First-principles data

crystal & case & theory & remark & result \\
\hline
zinc-blende gallium(III) phosphide & P_i defect, charge -1, C2 symmetry, atom: the defect's P, with 1 P and 2 Ga as neighbours & r²SCAN & - & highest single-atom vibrational wavenumber with all other atoms frozen 422 cm^-1; Einstein wavenumber along the intermediate principal axis (all other atoms fixed) 343 cm^-1; single-atom vibrational frequency in the softest direction with all other atoms frozen 239 cm^-1 \\
non-crystalline InGaZnO4 & reaction In-O + H2 → In-H + H-O of one molecule with one In-O bond, one 2.18-Å bond chosen as typical, the In under attack bonded to 5 O, the departing O to 1 Ga, 1 Zn and 1 In at 114° and 126° to that bond & PBE0-D3(BJ) on r2SCAN+rVV10 geometries & the same calculation in r2SCAN+rVV10 missed its lab check on reaction energies; a learned potential made the glass; other bonds change too; the search is unsure in glasses with a metal; reducing the cations instead may be far more favourable & ΔE_rxn (vs. free molecule + empty glass, negative = favourable) 1.26 eV \\
β-Si3N4(10-10) with NH2 and NH coverages of 4.5 and 4.5 nm⁻² & etch step (*N)3Si(NH2) + HCl(g) → (*N)2SiCl(NH2) + *NH (HCl breaking the Si-N back bond), 1.32 nm² slab model & RPBE//r2SCAN+rVV10 & not checked against measurements; a proton is already shared or passed in the adsorbed state & E_ads of the reactant (negative if bound) -0.97 eV \\
Ni at the coincidence-site interface formed by joining Mo(110) to Ru(0001) & one solute per 1.05 nm² of interface, lattice-matched at 15:16 surface cells with a 24.7° twist, mismatch strain of 3% and 0.9% taken up by Ru & r²SCAN & not checked against measurements; an idealized interface, with no sites tried inside the Ru & ΔE_seg (free surface) for a solute moving from a bulk Mo substitutional site onto the Mo fracture surface, negative if bound -0.77 eV \\